compound; symmetry; system; method; E_vac − E_VBM [eV]
VCa5O6(131) surface; C2/m; VCa5O6-terminated, with VCa5O6 beneath, from the bulk band edges; r²SCAN+U; 2.25
V2Y2O7(010) surface; P-1; O-terminated, with YO beneath, from the bulk band edges; hybrid DFT (HSE06); 4.38
Al2Sr3As4(101) surface; C2/c; Al-terminated, with As beneath, from the bulk band edges; r²SCAN+rVV10; 3.83
Mo2ZrO8(001) surface; C2/m; O-terminated, with Mo beneath, from the bulk band edges; hybrid DFT (HSE06); 9.79
InZn2AgS4(001) surface; I-42m; terminated by a half layer of Zn, with 2 S beneath, from the bulk band edges; DFT (r2SCAN); 5.68
AuYCaTe3(001) surface; P21/m; terminated by 2 Te, with Y beneath, from the bulk band edges; r²SCAN+rVV10; 4.80
MgTi2O10P2(10-1) surface; P21/c; O-terminated, with O, O, a half layer of P, O, O and Ti beneath, from the bulk band edges; hybrid DFT (HSE06); 10.51
Na3BS3(001) surface; C2/c; terminated by a half layer of Na, with BS3 beneath, from the bulk band edges; hybrid DFT (HSE06); 4.45
MnCrGeO6; P42nm; (110) surface, ending in 3 O over Mn2Cr2Ge2O6, from the bulk band edges; r²SCAN+U; 7.29
AlBi3O6(130) surface; Cmc21; O-terminated, with Bi beneath, from the bulk band edges; hybrid DFT (HSE06); 5.98
Nb2SrBa3O9(01-11) surface; P-3m1; Ba-terminated, with O beneath, from the bulk band edges; DFT (r2SCAN); 4.07
MgCd3Te4; P-43m; (210) surface, ending in half a plane of Cd over half a plane of Te, Mg (out of MgCd) and 2 Te, from the bulk band edges; hybrid DFT (HSE06); 5.65